First-principles data

Calculations on an O vacancy with added 2 F near the interface of orthorhombic Hf0.5Zr0.5O2(100) on amorphous SiO2 (offset 0.3 Å from interface no. 1 toward the interior of the orthorhombic Hf0.5Zr0.5O2) with TASK (remark: one site in one model; shallow levels aren't counted) yield a thermodynamically stable charge state at E_F = E_VBM of orthorhombic Hf0.5Zr0.5O2 of 1 e and a most stable charge state for E_F at the conduction band minimum of orthorhombic Hf0.5Zr0.5O2 of 0.00 e.